DFT results

Task: estimate the PBEsol on HSE06 bands+SOC result for antifluorite Mg$_{2}$Si ((111) plane strained biaxially by -2%).
Answer: electron mobility at 300 K (mean over directions) 577.6 cm²/(V s), electron mobility at 300 K (in the strained plane, on average) 476.9 cm²/(V s), electron mobility at 300 K (normal to the strained plane) 778.9 cm²/(V s), hole mobility at 300 K (mean over directions) 220.7 cm²/(V s), hole mobility at 300 K (in the strained plane, on average) 292.5 cm²/(V s) and hole mobility at 300 K (normal to the strained plane) 76.99 cm²/(V s)
As measured, unstrained Mg2Si (antifluorite, Fm-3m) has an electron mobility of 400 cm²/(V s) and a hole mobility of 70 cm²/(V s) (298 K).

Q: What does PBEsol on HSE06 bands+SOC give for ordered Sr$_{0.5}$Ca$_{0.5}$S in P4/mmm ((001) plane strained biaxially by -1.5%)?
A: The electron mobility at 300 K (mean over directions) is 57.93 cm²/(V s), the electron mobility at 300 K (in the strained plane, on average) is 57.32 cm²/(V s) and the electron mobility at 300 K (normal to the strained plane) is 59.15 cm²/(V s).

Task: estimate the PBEsol on HSE06 bands+SOC result for ordered Sc$_{0.5}$In$_{0.5}$N in C2/m.
Answer: electron mobility at 300 K (mean over directions) 246.6 cm²/(V s)

Task: estimate the PBEsol on HSE06 bands+SOC result for InAl$_{2}$NP$_{2}$ in I$\bar{4}$m2 (uniaxial strain ε = -3% along [001]).
Answer: electron mobility at 300 K (mean over directions) 1590 cm²/(V s), electron mobility at 300 K (along the stress) 2098 cm²/(V s), electron mobility at 300 K (across the stress, on average) 1337 cm²/(V s), hole mobility at 300 K (mean over directions) 147.8 cm²/(V s), hole mobility at 300 K (along the stress) 92.51 cm²/(V s) and hole mobility at 300 K (across the stress, on average) 175.4 cm²/(V s)

Task: estimate the PBEsol on HSE06 bands+SOC result for gallium aluminum phosphide (GaAl$_{2}$P$_{3}$) in P3m1 (pressurized to 2 GPa).
Answer: electron mobility at 300 K (mean over directions) 473.5 cm²/(V s), electron mobility at 300 K (in the basal plane) 471.1 cm²/(V s), electron mobility at 300 K (along c) 478.4 cm²/(V s), hole mobility at 300 K (mean over directions) 141.2 cm²/(V s), hole mobility at 300 K (in the basal plane) 167.1 cm²/(V s) and hole mobility at 300 K (along c) 89.29 cm²/(V s)

Task: estimate the PBEsol on HSE06 bands+SOC result for HfSi$_{3}$C$_{4}$ in Amm2.
Answer: electron mobility at 300 K (mean over directions) 715.3 cm²/(V s) and hole mobility at 300 K (mean over directions) 62.33 cm²/(V s)

Q: What does PBEsol on HSE06 bands+SOC give for GeSi3 in P3m1 (-2.4% biaxial strain in the (0001) plane) (remark: doubtful)?
A: The electron mobility at 300 K (mean over directions) is 873.1 cm²/(V s), the electron mobility at 300 K (in the strained plane, on average) is 767.4 cm²/(V s), the electron mobility at 300 K (normal to the strained plane) is 1084 cm²/(V s), the hole mobility at 300 K (mean over directions) is 4683 cm²/(V s), the hole mobility at 300 K (in the strained plane, on average) is 5933 cm²/(V s) and the hole mobility at 300 K (normal to the strained plane) is 2182 cm²/(V s).

Task: estimate the PBEsol on HSE06 bands+SOC result for sodium rhodium oxide (NaRhO$_{2}$) in R3m.
Answer: electron mobility at 300 K (mean over directions) 43.95 cm²/(V s), electron mobility at 300 K (in the basal plane) 48.66 cm²/(V s) and electron mobility at 300 K (along c) 34.53 cm²/(V s)